First-principles data

Formula; Symmetry; Case; Theory; Remark; Result
the gas-phase ligand exchange NbBr5 + SiH(CH3)3 → NbHBr4 + SiBr(CH3)3; -; -; transition-state theory with Eckart tunneling on ωB97M-V//ωB97X-D3(BJ); not checked against measurements; "log10(k∞/cm³ molecule⁻¹ s⁻¹) at 100 °C -20.1; log10(k∞/cm³ molecule⁻¹ s⁻¹) at 200 °C -19.1; log10(k∞/cm³ molecule⁻¹ s⁻¹) at 300 °C -18.4; log10(k∞/cm³ molecule⁻¹ s⁻¹) at 400 °C -17.9"
interstitial H in a non-crystalline In-Ga-Zn mixed oxide (In:Ga:Zn = 3:1:2 by moles of metal); -; N = 168 atoms, sample 7; r²SCAN + transition-state theory; "a learned potential made the glass; not checked against measurements"; "H/D diffusivity ratio, DH/DD, at 100 °C 1.7; H/D diffusivity ratio, DH/DD, at 200 °C 1.7"
reaction 5 Ti(CH3)2Cp2(g) + 13 Si2H6(g) → Ti5Si3(s) + 10 cyclo[CH(SiH3)CHCHCHCH](g) + 5 C2H4(g) + 3 H2(g) + 13 SiH4(g); -; -; RPBE//rev-vdW-DF2; this method missed its lab check, putting depositions too far uphill; "reaction energy (electronic) 4.64 eV; ΔG_rxn (200 °C, each gas at 1 bar) -4.67 eV; ΔG_rxn (300 °C, each gas at 1 bar) -6.34 eV; ΔG_rxn (400 °C, each gas at 1 bar) -7.97 eV"
Cl on O's site in amorphous InGaZnO4 of low density (5.24 g/cm³); -; mean over sites; HSE06 (relaxed in HSE06); "a learned potential made the glass; not checked against measurements; some of its traps are shallow in r2SCAN, and may ionise in a larger cell"; (+/-) CTL below the CBM -0.47 eV
baddeleyite (ZrO2); -; Ge at the Zr position complexed with Si at the Zr position (Ge_Zr–Si_Zr), charge 0, atom: O with 1 Si at 1.67 Å and 2 Zr at 2.34 to 2.38 Å, 1.7 Å from the defect; HSE06 ΔSCF on r²SCAN geometries; such values missed their lab check; "oxygen 1s core-electron binding energy minus its value at the same site in the defect-free lattice 0.21 eV; O 1s core-level shift with respect to the site-averaged pristine bulk value 0.45 eV"
gas-phase oxidative addition of CH4 to Rh(CH2CHCH2)(CO)2 to form RhH(CH2CHCH2)(CH3)(CO)2; -; -; CCSD(T)//ωB97X-D3(BJ); "the same calculation in ωB97M-V missed its lab check on activation energies; its basis overbinds saddles with such heavy atoms, so the barrier is probably too low"; activation enthalpy ΔH‡ at 298 K for the singlet pathway from isolated reactants 150.2 kJ/mol
N on O's site near the interface of amorphous HfO2 on amorphous InGaZn4O7; -; 0.7 Å into the amorphous HfO2 from interface 2, at a site bonded to 3 Hf; r2SCAN meta-GGA; "one site in one model; includes a wider rearrangement of the stack; not converged with the cell's size; its depth differs with its charge; the same calculation in HSE06 missed its lab check"; defect effective U parameter centered on charge state +2 -0.36 eV
clean Ta(110) surface; -; "surface Ta atom (bonded to H and 10 Ta, and to C and Si of the adsorbate; 0.2 Å above the adsorbate-free surface's top heavy atom) beside the adsorbed product of the step SiHMe3 → SiMe3* + H*, adsorbed at an areal density of 0.81/nm²"; r²SCAN+rVV10; the product may have lower forms; "tantalum–hydrogen bond length 2.17 Å; shortest Ta-Ta bond distance 2.81 Å; maximum Ta–Ta bond length 3.35 Å; Ta–C bond length to the adsorbate 2.66 Å; Ta–Si bond length to the adsorbate 2.78 Å"
HCOOH on Mo(110) with 1.7 preadsorbed (CH3)3CN per nm²; -; surface cell area 1.75 nm²; r²SCAN+rVV10//rev-vdW-DF2; the same calculation in rev-vdW-DF2 missed its lab check on clean surfaces; Ead (negative = bound) -1.98 eV
cubic Y2O3; -; Sb at the Y position (Sb_Y), Y site, CN = 6 (O), d_avg = 2.28 Å, M = 0 μB (q = 0), 1 μB (q = -1), metastable at q = 0; r2SCAN meta-GGA; "one charge is never the lowest (negative U); one vibration describes it poorly; such values missed their lab check"; "Huang–Rhys factor in charge state 0, starting from the geometry of charge state -1 68; effective harmonic phonon energy of the q = 0 potential energy curve in the 0/-1 configuration coordinate diagram 23 meV; effective harmonic phonon energy of the q = -1 potential energy curve in the 0/-1 configuration coordinate diagram 20 meV"
HfO2(001) (monoclinic, hydroxylated, bridging OH at 7.6 nm⁻²); -; "C atom (in C4HF6; bonded to 2 C and F) of reacted hexafluorobutadiene (turned into C4HF6 (with H from the slab, on Hf and O)), adsorbed at an areal density of 0.95/nm²"; PBEsol ΔSCF on r²SCAN+rVV10 geometries; "not checked against measurements; other products may be lower"; core-level C 1s binding-energy shift relative to C bonded to 2 C and F in gaseous C4F6 -1.01 eV
HfS2 (P-3m1) with N on 5.56% of the S sites (1.7×10²¹ cm⁻³); -; bulk layered crystal, periodic array of neutral dopants, at the undoped r2SCAN+rVV10 lattice, no spin-orbit coupling; r²SCAN on r²SCAN+rVV10 geometries; not checked against measurements; "VBM shift upon doping, with host-core alignment -0.032 eV; unfolded spectral weight of the valence band maximum 93 %; percentage contribution of nitrogen to the valence band maximum (VBM) 0.5 %; CBM energy of the doped crystal relative to the pristine CBM, after alignment at the host cores 0.233 eV; Bloch character retained by the conduction band edge 85 %; fraction of the conduction band edge state on nitrogen 0.8 %"
a-InGaO (In:Ga = 2:1); -; "In atom (bonded to 6 O; 3.86 Å from the defect) at interstitial H (charge -1; as a hydroxyl; nearest metals In at 2.5 Å, In at 2.6 Å, In at 2.7 Å, Ga at 2.8 Å and Ga at 3.1 Å)"; HSE06 on r²SCAN geometries; "such values missed their lab check, which had only other elements; a learned potential made the glass; metals trap two of the electrons, and in HSE06 such forms are almost never as stable as charge +1; includes a lasting rearrangement of the glass"; ¹¹⁵In NQCC (C_Q) 214 MHz
amorphous Ga-Zn oxide (Ga:Zn = 1:5); -; "O atom (bonded to 4 Zn; 3.04 Å from the defect) at interstitial H (charge -1; as H on metal; nearest metals Zn at 1.6 Å, Zn at 1.7 Å, Zn at 2.4 Å, Zn at 2.4 Å and Zn at 3.0 Å)"; LAK on r²SCAN geometries; "such values missed their lab check; a learned potential made the glass; usually not the lowest form at this charge"; ¹⁷O quadrupole coupling constant (C_Q) -2.98 MHz
BAs; F-43m; As on B's site at the coherent twin boundary on (111), a rotation twin, charge 0; r²SCAN (VASP); not checked against measurements; "E_seg at the site nearest the fault plane, negative for binding 0.052 eV; segregation energy at the lowest-energy site near the fault (negative = bound) -0.261 eV; change in the fault energy per 1% of sites (of the B sites, estimated for a dilute random solution) 1.4 mJ/m²"
the reaction CH3F* → CH3* + F* on Co/Si-terminated CoSi2(110); -; -; optB88-vdW//rev-vdW-DF2; the same calculation in rev-vdW-DF2 missed its lab check; "transition-state energy relative to the adsorbed reactant 0.83 eV; transition-state energy relative to the gas-phase reactant 0.50 eV"